{"compound": "Ni5Pt", "space_group": "Cmmm", "method": "PBEsol+DMFT", "maximum long-time d-shell magnetic moment in the paramagnetic phase [Bohr magnetons]": 0.340, "largest instantaneous d-shell moment m_inst [Bohr magnetons]": 1.051, "effective mass enhancement": 2.147}
{"compound": "AgNbHf2", "space_group": "P4/mmm", "method": "PBEsol+DMFT", "maximum long-time d-shell magnetic moment in the paramagnetic phase [Bohr magnetons]": 0.183, "largest instantaneous d-shell moment m_inst [Bohr magnetons]": 1.746, "effective mass enhancement": 1.056}
{"compound": "Zn2Pt2IrNiTa2", "space_group": "C222", "system": "ε_biax = -1.6% in the (001) plane", "method": "PBEsol+DMFT", "maximum long-time d-shell magnetic moment in the paramagnetic phase [Bohr magnetons]": 0.232, "largest instantaneous d-shell moment m_inst [Bohr magnetons]": 1.012, "effective mass enhancement": 1.226}
{"compound": "AlPtIrMn", "space_group": "F-43m", "method": "PBEsol+DMFT", "maximum long-time d-shell magnetic moment in the paramagnetic phase [Bohr magnetons]": 3.864, "largest instantaneous d-shell moment m_inst [Bohr magnetons]": 3.974}
{"compound": "Nb2HfN", "space_group": "P4/nmm", "method": "PBEsol+DMFT", "maximum long-time d-shell magnetic moment in the paramagnetic phase [Bohr magnetons]": 0.182, "largest instantaneous d-shell moment m_inst [Bohr magnetons]": 1.738, "effective mass enhancement": 1.105}
{"compound": "Ga2Fe2S5", "space_group": "P-3m1", "system": "-1.2% uniaxial deformation along [11-20]", "method": "PBEsol+DMFT", "remark": "not the ground state", "maximum long-time d-shell magnetic moment in the paramagnetic phase [Bohr magnetons]": 3.763, "largest instantaneous d-shell moment m_inst [Bohr magnetons]": 3.800}
{"compound": "V2TiC2", "space_group": "C2/m", "method": "PBEsol+DMFT", "maximum long-time d-shell magnetic moment in the paramagnetic phase [Bohr magnetons]": 0.115, "largest instantaneous d-shell moment m_inst [Bohr magnetons]": 1.750, "effective mass enhancement": 1.183}
{"compound": "palladium(IV) fluoride", "space_group": "Fdd2", "system": "ε_biax = +0.8% in the (001) plane", "method": "PBEsol+DMFT", "maximum long-time d-shell magnetic moment in the paramagnetic phase [Bohr magnetons]": 0.000, "largest instantaneous d-shell moment m_inst [Bohr magnetons]": 1.038}
{"compound": "RuN2", "space_group": "Pnnm", "system": "+4.5% uniaxial strain along [001]", "method": "PBEsol+DMFT", "maximum long-time d-shell magnetic moment in the paramagnetic phase [Bohr magnetons]": 0.167, "largest instantaneous d-shell moment m_inst [Bohr magnetons]": 1.470, "effective mass enhancement": 1.217}
{"compound": "Pt9Ni2Mn", "space_group": "P-3m1", "method": "PBEsol+DMFT", "maximum long-time d-shell magnetic moment in the paramagnetic phase [Bohr magnetons]": 3.953, "largest instantaneous d-shell moment m_inst [Bohr magnetons]": 4.064}
{"compound": "Ti4GeC2Sb", "space_group": "P-6m2", "method": "PBEsol+DMFT", "maximum long-time d-shell magnetic moment in the paramagnetic phase [Bohr magnetons]": 0.095, "largest instantaneous d-shell moment m_inst [Bohr magnetons]": 1.583, "effective mass enhancement": 1.111}
{"compound": "Ga2FeSe4", "space_group": "I-4", "method": "PBEsol+DMFT", "maximum long-time d-shell magnetic moment in the paramagnetic phase [Bohr magnetons]": 3.756, "largest instantaneous d-shell moment m_inst [Bohr magnetons]": 3.800}
{"compound": "RhKS2", "space_group": "P-3m1", "method": "PBEsol+DMFT", "maximum long-time d-shell magnetic moment in the paramagnetic phase [Bohr magnetons]": 0.000, "largest instantaneous d-shell moment m_inst [Bohr magnetons]": 1.160}
{"compound": "RuZr2Si2", "space_group": "Immm", "method": "PBEsol+DMFT", "maximum long-time d-shell magnetic moment in the paramagnetic phase [Bohr magnetons]": 0.081, "largest instantaneous d-shell moment m_inst [Bohr magnetons]": 1.475, "effective mass enhancement": 1.048}
{"compound": "Ru2PdPtO8", "space_group": "Immm", "method": "PBEsol+DMFT", "maximum long-time d-shell magnetic moment in the paramagnetic phase [Bohr magnetons]": 1.349, "largest instantaneous d-shell moment m_inst [Bohr magnetons]": 1.948}
{"compound": "V2TaCN2", "space_group": "Cm", "system": "with the lattice vectors of TaNb2CN2", "method": "PBEsol+DMFT", "maximum long-time d-shell magnetic moment in the paramagnetic phase [Bohr magnetons]": 0.382, "largest instantaneous d-shell moment m_inst [Bohr magnetons]": 1.761, "effective mass enhancement": 1.332}
{"compound": "Cu3Au-type Pt3Ti", "system": "under 8 GPa", "method": "PBEsol+DMFT", "maximum long-time d-shell magnetic moment in the paramagnetic phase [Bohr magnetons]": 0.101, "largest instantaneous d-shell moment m_inst [Bohr magnetons]": 1.555, "effective mass enhancement": 1.073}
{"compound": "Nb2Sc5O12", "space_group": "C2/m", "system": "ε_biax = -1.5% in the (100) plane", "method": "PBEsol+DMFT", "maximum long-time d-shell magnetic moment in the paramagnetic phase [Bohr magnetons]": 0.083, "largest instantaneous d-shell moment m_inst [Bohr magnetons]": 1.411, "effective mass enhancement": 1.120}
{"compound": "L12 FeNi3", "system": "-1% uniaxial deformation along [110]", "method": "PBEsol+DMFT", "maximum long-time d-shell magnetic moment in the paramagnetic phase [Bohr magnetons]": 2.541, "largest instantaneous d-shell moment m_inst [Bohr magnetons]": 2.757}
{"compound": "SnTiS3Se", "space_group": "Pm", "method": "PBEsol+DMFT", "maximum long-time d-shell magnetic moment in the paramagnetic phase [Bohr magnetons]": 0.042, "largest instantaneous d-shell moment m_inst [Bohr magnetons]": 1.416, "effective mass enhancement": 1.020}
{"compound": "NbPt3", "space_group": "Pm-3m", "method": "PBEsol+DMFT", "maximum long-time d-shell magnetic moment in the paramagnetic phase [Bohr magnetons]": 0.354, "largest instantaneous d-shell moment m_inst [Bohr magnetons]": 1.742, "effective mass enhancement": 1.169}
{"compound": "BaRu2O6", "space_group": "P-31m", "system": "on the lattice of CaRu2O6", "method": "PBEsol+DMFT", "maximum long-time d-shell magnetic moment in the paramagnetic phase [Bohr magnetons]": 0.461, "largest instantaneous d-shell moment m_inst [Bohr magnetons]": 1.728, "effective mass enhancement": 1.454}
{"compound": "VTaZr2N4", "space_group": "P3m1", "method": "PBEsol+DMFT", "maximum long-time d-shell magnetic moment in the paramagnetic phase [Bohr magnetons]": 0.350, "largest instantaneous d-shell moment m_inst [Bohr magnetons]": 1.777}
{"compound": "CuBiTiS4", "space_group": "Imma", "system": "on the lattice of CuBiHfS4", "method": "PBEsol+DMFT", "maximum long-time d-shell magnetic moment in the paramagnetic phase [Bohr magnetons]": 0.055, "largest instantaneous d-shell moment m_inst [Bohr magnetons]": 1.467, "effective mass enhancement": 1.092}